First-principles data

| Crystal | Theory | Interface energy [J/m²] |
|---|---|---|
| AuZn contact on Ge(100) | r2SCAN | 0.77 |